DFT results

* Se₈IBr (space group #1): optB86b-vdW net magnetic moment μ 0.00 μ_B/atom
* W₂O₃Cl₄ (space group #58): r2SCAN+rVV10 ΔHf -1.66 eV atom⁻¹